Calculated properties

With r²SCAN and r²SCAN+rVV10, we obtain for BaGa2Te2S2 [Cccm] an ω_LO,max of 352 cm⁻¹.

Calculations on CuInTeS [Cc] with r²SCAN and r²SCAN+rVV10 yield an ω_LO,max of 316 cm⁻¹.